With HSE06, we obtain for Ta4WC5 (I4/mmm) a calculated bandgap of 0.00 eV.
With HSE06, we obtain for the (110) surface of ScAg8 (I4/mmm) (6.1 Å film) (remark: doubtful: it includes the strain energy of another functional's geometry) a surface energy σ of 0.78 J/m^2.
Calculations on LuY2Fe9 (R-3m) with PBEsol yield a net spin moment of 1.21 μB/atom.
Calculations on Mg3Au2In4 (#12) with HSE06 yield a calculated bandgap of 0.00 eV.
Calculations on the (101) surface plane of BaIr2Sn2 (#139) (4.2 Å thin film) with TM yield an electronic density of states near the Fermi level (within about 0.2 eV) of 0.475 states/eV per atom.
With PBEsol, we obtain for a neutral vacant Ta site (Va_{Ta}) in a sheet of Ta2MoS5Se (vs. pure elements, 36 atoms/cell) (remark: doubtful) a formation energy E_f of 6.61 eV.
Calculations on the (010) surface plane of CaIr2B2 (#70) (9.2 Å thin film) with LDA yield a work function of 4.71 eV.
Calculations on the (001) surface plane of Sr4O3F2 (#12) (15.3 Å thin film) with r²SCAN yield a calculated bandgap of 3.85 eV.
With r²SCAN, we obtain for the (100) surface plane of YAu2Ga2 (#139) (4.0 Å thin film) an electronic density of states near the Fermi level (within about 0.2 eV) of 0.623 states/eV per atom.
With r²SCAN, we obtain for Cs2SrZn2Se4 (C2/m) a calculated bandgap of 2.32 eV.
With HISS, we obtain for the (100) surface plane of silver tetrathioarsenate (#31) (15.5 Å thin film) a calculated bandgap of 2.69 eV.
Calculations on Ag substituting for In in CuAu-ordered CuInS2 (P-4m2) (1 in 8) with r²SCAN yield a unit-cell parameter a of 3.922 Å, a c-axis lattice parameter of 5.491 Å, a ⟨d_NN⟩ (dopant site, 4-fold coordination) of 2.498 Å and a relative change in volume per atom of -0.503 %.
Calculations on a Zn-for-Pt substitution (Zn_{Pt}) in Sr5Pt2Sn (#69) (substitution level 1/8) with r²SCAN yield a unit-cell parameter a of 11.66 Å, a b lattice parameter of 11.77 Å, a c-axis lattice parameter of 15.45 Å, a mean dopant–nearest-neighbour distance of 2.532 Å and a relative change in volume per atom of 1.251 %.
Calculations on a neutral Rh-on-P antisite in BaRh2P2 (I4/mmm) (25-atom cell) with HSE06 yield an electronic density of states near the Fermi level (within about 0.4 eV) of 0.297 states/eV per atom.
With r²SCAN, we obtain for a neutral vacant W site (Va_{W}) (site 2 of 2) in ordered Ta0.5Nb0.5WCo6 (#25) (supercell size: 32 atoms) an electronic density of states near the Fermi level (within about 0.4 eV) of 0.741 states/eV per atom, an electron spin polarization in an energy window around E_F of -47.76 %, a net spin magnetic moment per cell of 17.75 Bohr magnetons and a max. atomic spin moment m_s of 1.420 Bohr magnetons.
Calculations on Mn4Ga4AlIn3 (Imm2) with PBEsol (remark: not the ground state) yield an incompressibility of 89 GPa.
With PET-OMat-S (machine-learned potential), we obtain for a neutral vacant In site (Va_{In}) (site 2 of 3) in ordered In0.75Ga0.25P (#24) (vs. pure elements, 32 atoms/cell) a formation energy E_f of 3.95 eV.
With vdW-DF, we obtain for the (001) surface of FeGeO3 clinopyroxene (C2/c) (10.0 Å film) a net spin moment of 0.80 μB/atom.
Calculations on a nanosheet of ordered HfSe1.2Te0.8 (#8) (1-layer-thick film) with r²SCAN+D3(BJ) yield a formation energy from the elements of -1.23 eV atom⁻¹.
Calculations on Y3CuZn2 (#123) with r²SCAN+D3(BJ)-ATM yield a formation energy from the elements of -0.35 eV atom⁻¹.
With PET-OMat-S+D3(BJ) (machine-learned potential), we obtain for a neutral vacant Pt site (Va_{Pt}) (site 1 of 2) in TiPt4S10 (#164) (vs. pure elements, 45 atoms/cell) a formation energy E_f of 4.53 eV.
Calculations on Ir3Si (I4/mcm) with PBEsol yield an electronic density of states near the Fermi level (within about 0.2 eV) of 0.553 states/eV per atom.
With HISS, we obtain for the (11-20) surface plane of MgLuAlO4 (#160) (8.4 Å thin film) a conduction band minimum below the vacuum level of 1.38 eV.
With HSEsol, we obtain for the (11-20) surface plane of ordered GeS0.5Se0.25Te0.25 (#160) (5.9 Å thin film) a calculated min. direct gap of 1.450 eV.